DFT (r2SCAN) predicts that a W atom (bonded to 2 O at 2.14 to 2.23 Å and 6 W at 2.60 to 3.35 Å; in the electrode's outer plane) in a stack of amorphous HfO2 between W(110) electrodes with 6.2 more O per nm² (remark: one small model of the interface; the stack has a lower, rebuilt form) has a W Bader charge (ground state) of 0.46 e.
r²SCAN on r²SCAN+rVV10 geometries gives a surface W atom (bonded to 10 W, and to N of the adsorbate; level with the adsorbate-free surface's top heavy atom; one of 2 alike) beside reacted NH2 (split into NH (on W) and H (on W)) on bare W(110) surface (adsorbate coverage of 0.88 per nm²) (remark: other products may be lower) a W Bader charge (ground state) of 0.32 e, a final-state Bader charge of W, including the core-hole charge of -0.25 e and a spread of initial-state W 4f7/2 binding-energy shifts over like sites (maximum minus minimum) of 0.17 eV.
DFT (r2SCAN) gives the point defect C_S in 2H-tungsten(IV) sulfide (2H structure, lattice parameters fixed at measured values, net charge -2) a q_Bader(W) averaged over 3 atoms 2.0 Å from the defect center of 1.45 e, a Bader charge of one S atom 2.8 Å from the defect center of -0.70 e, a q_Bader(S) averaged over 4 atoms 3.1 Å from the defect center of -0.72 e, a q_Bader(S) averaged over 2 atoms 3.2 Å from the defect center of -0.72 e, a q_Bader(W) averaged over 3 atoms 3.8 Å from the defect center of 1.37 e and a q_Bader(S) averaged over 2 atoms 3.9 Å from the defect center of -0.68 e.
DFT (r2SCAN) gives the P_Se-Hᵢ complex in 2H-tungsten(IV) selenide in P6₃/mmc (2H polytype, at the measured lattice, charge 0, atom: W with 1 P at 2.38 Å and 5 Se at 2.52 to 2.54 Å, 2.4 Å from the defect) a net Bader charge on W in the ground state of 1.06 e and a Bader charge difference Δq of W (defective minus pristine crystal) of -0.02 e.